DFT results

| Compound | Space group | System | Method | Remark | Result |
|---|---|---|---|---|---|
| Hf7 O16 Pb2 | R-3 | sheared by +1.8% between the [1-100] and [0001] axes | GGA-PBEsol | doubtful | hole mass (harmonic mean over directions) 1.018 m_e |
| P6 Pt1 Sr1 | C2/m | - | GLLB-SC | doubtful | hole mass (harmonic mean over directions) 0.399 m_e |
| Ag1 Al1 Si1 Te4 | I-4 | +1.6% axial strain in the [001] direction | GGA-PBEsol | - | hole mass (harmonic mean over directions) 0.245 m_e; energy relative to the unstrained cell 0.734 meV/atom; uniaxial stress, positive in tension 0.514 GPa |
| AlGaNb2O8 | Cm | - | GLLB-SC | doubtful | hole mass (harmonic mean over directions) 3.198 m_e |
| Ba1 H4 O4 P2 | Ccce | +0.5% axial strain in the [001] direction | BLYP+D3(BJ) | doubtful: it relaxed to a cell whose proportions differ from the given one's by over 8% | hole mass (harmonic mean over directions) 1.361 m_e; energy relative to the unstrained cell 0.205 meV/atom; uniaxial stress, positive in tension 0.273 GPa |
| As2 C2 F12 N2 Te4 | P2_1/c | under an applied pressure of 3 GPa | HISS | doubtful | hole mass (harmonic mean over directions) 2.450 m_e |
| Mo1 N4 Na2 Si1 | I-4 | - | GGA-PBEsol | doubtful | hole mass (harmonic mean over directions) 1.589 m_e |
| Cu1 Ga2 P1 S2 | I-4m2 | +4.5% axial strain in the [001] direction | TM | doubtful: the cell isn't fully relaxed | hole mass (harmonic mean over directions) 0.375 m_e; energy relative to the unstrained cell 7.644 meV/atom; uniaxial stress, positive in tension 2.937 GPa |
| O8 Sr1 Zn7 | P3m1 | in the unit cell of CaZn7O8 | MS0 | - | hole mass (harmonic mean over directions) 0.733 m_e |
| Pb3 Se5 Sn3 Te1 | P4mm | - | SCAN | - | hole mass (harmonic mean over directions) 0.233 m_e |
| Cd1 Cu1 Ga1 S3 | Cc | P1-ordered, unlike-pair fraction 71% | AM05 | doubtful | hole mass (harmonic mean over directions) 0.327 m_e |
| arsenic(V) oxide | P6_3/mmc | - | r2SCAN+D3(BJ) | doubtful | hole mass (harmonic mean over directions) 1.822 m_e |